First-principles data

## Mg-Zr-Al compound Mg$_{3}$Zr$_{4}$Al in P4/mmm
hybrid DFT (HSE06) results
density of states within about 0.2 eV of the Fermi level: 0.514 states/eV per atom

## Pt2Au3 in R-3m, +2% biaxial strain in the (0001) plane
optB86b-vdW results
density of states within about 0.2 eV of the Fermi level: 0.493 states/eV per atom

## ordered Ba$_{2}$Sb$_{0.5}$P$_{0.5}$ in P4/mmm, on the lattice of Ba4AsP
hybrid DFT (HSE06) results
density of states within about 0.2 eV of the Fermi level: 0.391 states/eV per atom

## As1 C2 Sb1 Ta4 in P$\bar{6}$m2
SCAN results
density of states within about 0.2 eV of the Fermi level: 0.378 states/eV per atom